First-principles data

Task: estimate the r2SCAN+rVV10 result for the etch step *RuF3 + *F → RuF4(g) (the Ru is an adatom, and takes F from the terrace) on RuAl(110) with 1.0 F per nm² on the terrace (1.00 nm² surface cell) (remark: r2SCAN+rVV10's magnetism here may be an artefact).
Answer: r(Ru-F) at the TS, bond formed 2.33 Å, Al-F separation at the saddle point (bond broken in the reaction) 2.66 Å, Ru-F separation at the saddle point (bond broken in the reaction) 4.22 Å and lower bound on the magnitude of the transition-state imaginary frequency 142 1/cm